Relaxed structures from a DFT study of Bi on As's site at the Ga core of the 30° Shockley partial in GaAs (F-43m)

They can include metastable forms and reference structures, such as a clean host or a free molecule. Learned potentials proposed many of the starting structures, and made any amorphous part.

The defect in the dipole's cell (As287BiGa288, charge -2), relaxed in r2SCAN:
576
Lattice="21.4436 -19.6645 0.9696 20.3312 19.6645 -0.8532 0 0 16.0337" pbc="T T T"
As 12.503 9.384 -0.353
Ga 28.729 10.241 -0.28
As 17.194 6.127 -0.19
As 24.151 6.128 -0.153
Ga 19.512 6.94 -0.155
Ga 26.456 6.95 -0.203
As 19.492 9.395 -0.163
As 26.43 9.398 -0.205
Ga 14.832 10.207 -0.232
Ga 21.808 10.213 -0.154
As 14.86 12.67 -0.201
Ga 24.213 3.676 -0.102
As 21.816 12.667 -0.115
Ga 17.193 13.483 -0.125
Ga 24.129 13.493 -0.141
As 24.164 15.945 -0.062
Ga 15.154 0.389 0.032
As 17.276 15.937 -0.022
Ga 19.6 16.776 -0.001
As 12.892 -0.439 0.061
Ga 26.823 -2.856 0.243
Ga 12.951 -2.892 0.262
As 31.641 -3.581 0.422
Ga 10.732 -6.252 0.473
Ga 31.621 -6.069 0.493
As 10.717 -3.847 0.475
As 8.4 -6.994 0.608
Ga 6.137 -2.871 0.746
Ga 34.005 -2.795 0.872
As 6.218 -0.409 0.938
Ga 3.962 0.421 0.983
As 41.209 -0.424 1.118
Ga 38.931 0.414 1.176
As 4.229 2.877 1.215
As 34.166 -0.354 1.282
Ga 6.597 3.666 1.29
As 6.643 6.134 1.376
Ga 34.489 3.753 1.515
As 34.528 6.192 1.542
Ga 8.988 6.923 1.547
Ga 11.331 10.249 1.613
As 11.416 2.791 1.672
As 32.188 3 1.676
As 13.69 6.113 1.717
Ga 29.908 7.004 1.675
As 29.894 9.44 1.698
Ga 13.73 3.65 1.785
As 27.617 6.151 1.795
Ga 16.013 6.937 1.8
As 16.004 9.396 1.785
As 22.964 9.392 1.845
Ga 18.329 10.21 1.84
Ga 25.273 10.214 1.808
As 25.271 12.659 1.845
As 9.515 -0.613 1.949
As 30.038 -0.402 1.948
As 18.431 2.854 1.897
As 25.376 2.862 1.908
Ga 20.738 3.671 1.911
Ga 27.668 3.7 1.856
As 20.68 6.124 1.857
Ga 22.99 6.941 1.851
As 18.346 12.666 1.881
Ga 20.667 13.489 1.9
As 23.211 -0.417 2.042
Ga 11.703 0.356 2.044
Ga 18.572 0.403 2.042
Ga 25.508 0.409 2.005
As 20.725 15.943 1.991
Ga 23.042 16.78 1.97
As 16.287 -0.422 2.071
As 18.731 -16.786 2.216
Ga 21.046 -15.958 2.185
As 21.03 -3.687 2.185
Ga 16.396 -2.873 2.196
Ga 23.335 -2.869 2.19
As 21.109 -13.501 2.256
Ga 16.501 -12.667 2.315
Ga 23.432 -12.685 2.267
As 16.504 -10.219 2.334
As 23.452 -10.227 2.29
Ga 18.812 -9.405 2.29
Ga 25.777 -9.414 2.334
As 18.788 -6.955 2.269
As 25.766 -6.956 2.303
Ga 14.156 -6.151 2.336
Ga 21.098 -6.139 2.253
As 14.107 -3.703 2.272
As 28.044 -3.674 2.278
Ga 30.368 -2.818 2.334
Ga 28.091 -6.131 2.374
Ga 32.167 0.659 2.376
As 30.451 -10.26 2.478
Ga 11.882 -9.44 2.458
As 11.869 -7.007 2.479
As 32.795 -6.936 2.533
Ga 9.558 -2.964 2.463
Ga 7.244 -6.186 2.632
As 7.258 -3.753 2.7
Ga 35.136 -6.15 2.758
As 35.194 -3.69 2.852
Ga 37.553 -2.89 2.948
Ga 7.539 0.384 2.935
As 2.828 -0.419 2.979
Ga 0.551 0.419 3.041
As 37.785 -0.436 3.159
Ga 35.504 0.366 3.255
As 7.79 2.831 3.3
As 35.616 2.855 3.466
Ga 10.167 3.585 3.6
As 10.164 6.074 3.583
Ga 33.379 6.998 3.565
As 12.498 9.403 3.644
Ga 31.08 3.853 3.691
As 31.05 6.267 3.683
Ga 12.492 6.925 3.691
Ga 28.74 10.233 3.726
As 14.933 2.839 3.828
As 28.835 2.87 3.839
As 17.193 6.123 3.819
Ga 26.458 6.965 3.802
As 19.495 9.392 3.845
As 26.432 9.411 3.803
Ga 14.828 10.219 3.774
As 14.85 12.684 3.807
As 21.91 2.856 3.927
Ga 17.246 3.666 3.882
Ga 24.209 3.677 3.904
As 24.156 6.13 3.854
Ga 19.511 6.937 3.855
Ga 21.811 10.212 3.854
As 21.822 12.666 3.892
Ga 17.184 13.489 3.886
Ga 24.137 13.493 3.867
As 24.185 15.946 3.943
As 19.753 -0.417 4.05
As 26.622 -0.418 4.048
Ga 22.044 0.405 4.032
Ga 28.907 0.388 3.97
As 17.241 15.945 3.983
Ga 19.573 16.778 4.005
As 12.806 -0.444 4.107
Ga 15.095 0.39 4.054
As 22.188 -16.783 4.181
Ga 17.579 -15.964 4.237
Ga 24.524 -15.958 4.194
As 17.563 -3.691 4.204
As 24.522 -3.69 4.212
Ga 19.858 -2.868 4.174
Ga 26.839 -2.863 4.244
As 17.642 -13.505 4.302
As 24.589 -13.5 4.273
Ga 19.953 -12.685 4.268
Ga 26.926 -12.693 4.339
As 19.968 -10.228 4.291
Ga 15.347 -9.406 4.348
Ga 22.284 -9.412 4.29
As 15.324 -6.96 4.331
As 22.265 -6.957 4.266
Ga 17.625 -6.141 4.272
Ga 24.583 -6.144 4.291
Ga 12.942 -2.891 4.276
As 13.048 -10.234 4.44
As 26.953 -10.227 4.352
As 29.298 -6.933 4.403
As 31.661 -3.584 4.389
Ga 29.288 -9.41 4.456
Ga 10.7 -6.169 4.485
Ga 31.63 -6.068 4.498
As 10.665 -3.727 4.49
As 8.397 -6.992 4.615
Ga 6.17 -2.894 4.748
Ga 34.041 -2.845 4.863
As 6.316 -0.432 4.902
Ga 32.247 0.653 4.859
Ga 4.035 0.415 4.97
As 41.158 -0.422 5.142
Ga 38.87 0.412 5.213
As 4.244 2.874 5.218
As 34.368 -0.43 5.282
Ga 6.605 3.671 5.292
As 6.647 6.137 5.379
Ga 34.509 3.753 5.487
As 34.536 6.191 5.544
As 32.224 2.977 5.639
Ga 8.992 6.921 5.555
Ga 11.33 10.25 5.62
As 11.395 2.793 5.678
As 13.686 6.104 5.718
Ga 29.903 7.013 5.715
As 29.892 9.446 5.722
Ga 13.722 3.64 5.794
Ga 27.66 3.703 5.818
As 27.613 6.154 5.797
Ga 16.009 6.933 5.806
As 16.003 9.394 5.787
Ga 18.329 10.207 5.844
Ga 25.273 10.211 5.821
As 30.23 -0.345 5.938
As 18.434 2.855 5.907
As 25.369 2.862 5.912
Ga 20.741 3.671 5.921
As 20.681 6.124 5.866
Ga 22.991 6.94 5.858
As 22.964 9.391 5.855
As 18.35 12.662 5.881
As 25.268 12.657 5.859
Ga 20.671 13.488 5.903
Ga 18.586 0.404 6.036
Ga 25.471 0.408 6.033
As 20.733 15.942 5.98
Ga 23.049 16.783 5.965
As 16.303 -0.424 6.055
As 23.185 -0.42 6.06
Ga 11.59 0.359 6.084
As 18.717 -16.788 6.227
Ga 21.037 -15.959 6.196
As 21.025 -3.689 6.19
Ga 16.399 -2.874 6.2
Ga 23.329 -2.871 6.187
As 21.105 -13.502 6.265
Ga 16.505 -12.665 6.319
Ga 23.429 -12.682 6.276
As 16.504 -10.218 6.343
As 23.453 -10.224 6.298
Ga 18.812 -9.405 6.299
Ga 25.78 -9.41 6.344
As 18.786 -6.955 6.279
As 25.774 -6.949 6.31
Ga 14.159 -6.153 6.34
Ga 21.095 -6.14 6.262
As 14.112 -3.706 6.275
As 28.067 -3.655 6.278
Ga 30.397 -2.782 6.289
Ga 28.101 -6.118 6.376
As 30.452 -10.262 6.486
Ga 11.881 -9.439 6.452
As 11.87 -7.007 6.453
As 32.791 -6.935 6.545
Ga 7.242 -6.192 6.645
Ga 9.542 -2.972 6.559
As 7.245 -3.76 6.73
Ga 35.131 -6.149 6.779
As 35.177 -3.689 6.889
Ga 37.531 -2.878 6.965
As 9.576 -0.606 7.016
As 2.853 -0.417 6.954
Ga 0.576 0.419 7.019
Ga 7.399 0.395 6.966
As 37.7 -0.417 7.21
Ga 35.406 0.444 7.339
As 7.766 2.831 7.309
As 35.598 2.902 7.484
Ga 10.156 3.572 7.616
As 10.159 6.063 7.594
Ga 33.375 6.992 7.568
As 12.505 9.38 7.637
Ga 31.084 3.73 7.679
As 31.071 6.181 7.681
Ga 12.492 6.908 7.692
Ga 28.729 10.24 7.738
As 14.939 2.84 7.836
As 28.801 2.912 7.828
As 17.194 6.128 7.827
Ga 26.456 6.948 7.814
As 26.43 9.398 7.813
Ga 14.831 10.209 7.779
As 14.86 12.673 7.812
Ga 28.972 0.477 7.882
As 21.912 2.853 7.938
Ga 17.247 3.672 7.889
Ga 24.214 3.676 7.914
As 24.152 6.128 7.864
Ga 19.512 6.941 7.863
As 19.491 9.395 7.854
Ga 21.808 10.213 7.863
As 21.816 12.667 7.901
Ga 17.194 13.484 7.886
Ga 24.129 13.493 7.877
As 26.684 -0.404 8.017
Ga 15.155 0.389 8.05
As 17.279 15.939 7.962
As 24.164 15.945 7.954
Ga 19.602 16.776 7.999
As 12.893 -0.439 8.079
As 19.734 -0.418 8.066
Ga 22.027 0.4 8.051
As 22.194 -16.784 8.183
Ga 24.529 -15.96 8.197
As 17.56 -3.689 8.215
As 24.51 -3.687 8.207
Ga 19.859 -2.869 8.184
Ga 26.818 -2.857 8.224
Ga 17.579 -15.958 8.251
As 17.639 -13.501 8.311
As 24.591 -13.502 8.277
Ga 19.952 -12.684 8.277
Ga 26.928 -12.699 8.346
As 19.968 -10.228 8.299
Ga 22.284 -9.412 8.298
As 15.317 -6.962 8.342
As 22.268 -6.956 8.273
Ga 17.62 -6.14 8.282
Ga 24.586 -6.142 8.296
Ga 12.952 -2.892 8.281
As 13.036 -10.231 8.446
As 26.953 -10.232 8.36
Ga 15.341 -9.41 8.357
As 29.293 -6.938 8.409
As 31.64 -3.578 8.359
Ga 29.287 -9.416 8.464
Ga 10.731 -6.252 8.491
Ga 31.618 -6.068 8.508
As 10.718 -3.847 8.493
As 8.4 -6.995 8.625
Ga 6.137 -2.872 8.762
Ga 34.003 -2.801 8.89
As 6.217 -0.41 8.954
Ga 3.961 0.42 8.998
As 41.206 -0.425 9.129
Ga 38.926 0.414 9.186
As 4.228 2.875 9.232
As 34.164 -0.361 9.309
Ga 6.596 3.663 9.306
As 6.641 6.129 9.393
Ga 34.487 3.753 9.523
As 34.527 6.192 9.556
Ga 8.987 6.918 9.562
Ga 11.342 10.219 9.61
As 11.415 2.791 9.689
As 32.189 2.993 9.697
As 13.688 6.116 9.729
Ga 29.909 7.002 9.692
As 29.894 9.438 9.716
Ga 13.728 3.653 9.8
As 27.62 6.143 9.809
Ga 16.012 6.937 9.816
As 16.002 9.397 9.799
Ga 25.273 10.212 9.826
As 30.009 -0.344 9.935
As 18.431 2.855 9.915
As 25.378 2.86 9.923
Ga 20.739 3.671 9.929
Ga 27.673 3.689 9.866
As 20.68 6.124 9.875
Ga 22.99 6.941 9.869
As 22.964 9.392 9.863
Ga 18.326 10.212 9.856
As 18.345 12.669 9.895
As 25.27 12.659 9.863
Ga 20.666 13.49 9.915
As 9.515 -0.614 9.968
Ga 25.512 0.407 10.015
As 20.72 15.945 10.001
Ga 23.038 16.78 9.984
As 16.288 -0.421 10.089
As 23.215 -0.419 10.057
Ga 11.703 0.357 10.061
Ga 18.574 0.403 10.06
As 18.73 -16.787 10.229
Ga 21.045 -15.959 10.199
As 21.037 -3.686 10.199
Ga 16.398 -2.872 10.215
Ga 23.345 -2.87 10.201
Ga 30.257 -2.75 10.164
As 21.107 -13.503 10.271
Ga 16.5 -12.667 10.33
Ga 23.43 -12.687 10.283
As 23.448 -10.229 10.306
Ga 18.812 -9.405 10.306
As 18.789 -6.954 10.285
As 25.764 -6.959 10.319
Ga 21.099 -6.139 10.269
As 14.109 -3.703 10.29
As 27.993 -3.681 10.264
As 16.504 -10.219 10.35
Ga 25.774 -9.419 10.35
Ga 14.157 -6.152 10.354
Ga 28.091 -6.142 10.383
Ga 32.165 0.648 10.397
As 30.451 -10.268 10.494
Ga 11.882 -9.44 10.476
As 11.87 -7.008 10.496
As 32.811 -6.98 10.527
Ga 9.557 -2.965 10.481
Ga 7.243 -6.186 10.649
As 7.256 -3.753 10.719
Ga 35.143 -6.154 10.778
As 35.245 -3.69 10.853
Ga 37.589 -2.894 10.941
As 2.825 -0.42 10.993
Ga 7.537 0.383 10.952
Ga 0.549 0.417 11.054
As 37.793 -0.436 11.174
Ga 35.521 0.39 11.264
As 7.789 2.83 11.317
As 35.623 2.871 11.475
Ga 10.166 3.584 11.617
As 10.163 6.072 11.601
Ga 33.38 6.996 11.581
Ga 31.084 3.85 11.711
As 31.051 6.264 11.701
Ga 12.493 6.921 11.707
As 12.497 9.397 11.661
Ga 28.739 10.233 11.742
As 14.931 2.843 11.845
As 17.191 6.124 11.836
Ga 26.462 6.958 11.819
As 26.433 9.405 11.82
Ga 14.827 10.213 11.792
As 14.856 12.678 11.824
As 21.913 2.854 11.944
As 28.836 2.873 11.86
Ga 17.246 3.668 11.899
Ga 24.213 3.674 11.922
As 24.158 6.128 11.871
Ga 19.509 6.939 11.872
As 19.492 9.394 11.861
Ga 21.808 10.214 11.871
As 21.82 12.668 11.909
Ga 17.188 13.492 11.903
Ga 24.134 13.493 11.884
Ga 22.05 0.403 12.05
Ga 28.901 0.394 11.998
As 17.248 15.948 12
As 24.178 15.947 11.96
Ga 19.578 16.776 12.022
As 12.807 -0.443 12.124
As 19.758 -0.417 12.067
As 26.62 -0.414 12.066
Ga 15.094 0.393 12.071
As 22.184 -16.786 12.196
Ga 24.519 -15.964 12.21
As 17.569 -3.691 12.221
As 24.524 -3.691 12.229
Ga 19.866 -2.869 12.191
Ga 17.586 -15.957 12.251
As 17.644 -13.501 12.318
As 24.582 -13.507 12.289
Ga 19.955 -12.682 12.284
As 19.968 -10.227 12.308
Ga 22.285 -9.412 12.307
As 15.325 -6.96 12.348
As 22.266 -6.957 12.283
Ga 17.627 -6.14 12.289
Ga 24.585 -6.145 12.309
Ga 12.942 -2.891 12.292
Ga 26.838 -2.857 12.262
Ga 26.918 -12.707 12.355
As 26.938 -10.246 12.368
Ga 15.348 -9.406 12.365
As 29.274 -6.975 12.42
Bi 31.684 -3.551 12.358
As 13.049 -10.236 12.456
Ga 29.268 -9.44 12.472
Ga 10.7 -6.17 12.502
Ga 31.631 -6.231 12.517
As 10.665 -3.728 12.507
As 8.396 -6.992 12.632
Ga 6.165 -2.894 12.765
Ga 34.233 -2.785 12.91
As 6.313 -0.432 12.919
Ga 32.248 0.633 12.885
Ga 4.032 0.413 12.987
As 41.162 -0.423 13.159
Ga 38.877 0.414 13.229
As 4.242 2.872 13.235
As 34.413 -0.376 13.31
Ga 6.603 3.668 13.309
As 6.645 6.133 13.397
Ga 34.511 3.751 13.505
As 34.536 6.19 13.561
Ga 8.99 6.916 13.573
As 11.394 2.794 13.696
As 32.227 2.967 13.657
As 13.683 6.109 13.741
Ga 29.904 7.013 13.731
As 29.893 9.446 13.738
Ga 11.337 10.222 13.655
Ga 13.721 3.643 13.813
Ga 27.663 3.697 13.846
As 27.615 6.149 13.817
Ga 16.008 6.933 13.825
As 16.001 9.393 13.806
Ga 25.273 10.21 13.836
As 18.434 2.855 13.922
As 25.371 2.86 13.933
Ga 20.742 3.671 13.937
As 20.681 6.124 13.882
Ga 22.992 6.94 13.874
As 22.963 9.391 13.87
Ga 18.327 10.208 13.863
As 18.349 12.665 13.901
As 25.267 12.656 13.874
Ga 20.669 13.489 13.922
As 30.215 -0.318 13.988
As 20.726 15.944 14.005
Ga 23.044 16.782 13.986
As 16.304 -0.423 14.071
As 23.19 -0.421 14.081
Ga 11.59 0.36 14.1
Ga 18.587 0.404 14.052
Ga 25.476 0.407 14.059
As 18.718 -16.785 14.244
Ga 21.037 -15.959 14.212
As 21.033 -3.688 14.21
Ga 16.401 -2.874 14.215
Ga 23.34 -2.872 14.212
As 21.105 -13.502 14.282
Ga 16.506 -12.665 14.336
Ga 23.428 -12.683 14.294
As 23.451 -10.225 14.316
Ga 18.813 -9.405 14.316
As 18.788 -6.954 14.296
As 25.774 -6.95 14.329
Ga 21.097 -6.14 14.28
As 14.113 -3.706 14.291
As 28.031 -3.658 14.319
As 16.505 -10.217 14.36
Ga 25.778 -9.412 14.361
Ga 14.16 -6.153 14.356
Ga 28.104 -6.124 14.399
As 30.451 -10.27 14.504
Ga 11.882 -9.44 14.469
As 11.871 -7.008 14.47
Ga 30.32 -2.736 14.451
As 32.802 -6.975 14.584
Ga 9.54 -2.972 14.574
Ga 7.241 -6.192 14.661
As 7.243 -3.76 14.746
Ga 35.138 -6.158 14.793
As 35.23 -3.696 14.941
Ga 37.566 -2.88 15.005
As 9.574 -0.605 15.028
As 2.853 -0.417 14.973
Ga 0.576 0.418 15.038
Ga 7.398 0.395 14.983
As 37.717 -0.416 15.232
As 7.765 2.832 15.326
Ga 35.436 0.47 15.369
As 35.607 2.92 15.508
Ga 10.156 3.572 15.635
As 10.159 6.064 15.614
Ga 33.376 6.99 15.586
Ga 31.084 3.732 15.693
As 31.071 6.183 15.697
Ga 12.491 6.911 15.722
Ga 28.977 0.476 15.943
As 14.939 2.84 15.853
As 28.802 2.913 15.865
Ga 17.247 3.672 15.905
As 26.688 -0.405 16.048
As 21.911 2.853 15.954
As 19.734 -0.418 16.083
Ga 22.026 0.401 16.069
As 22.193 -16.783 16.201
Ga 24.528 -15.96 16.214
As 17.56 -3.69 16.23
As 24.514 -3.685 16.244
Ga 19.859 -2.869 16.201
Ga 17.587 -15.95 16.27
As 17.643 -13.495 16.329
As 24.591 -13.501 16.294
Ga 19.955 -12.68 16.295
As 19.97 -10.225 16.317
Ga 22.286 -9.41 16.316
As 22.269 -6.955 16.291
Ga 17.62 -6.14 16.298
Ga 24.588 -6.14 16.315
Ga 26.928 -12.699 16.362
As 26.953 -10.231 16.377
Ga 15.341 -9.41 16.374
As 15.317 -6.962 16.358
As 29.293 -6.937 16.432
As 13.037 -10.232 16.464
Ga 29.287 -9.414 16.479
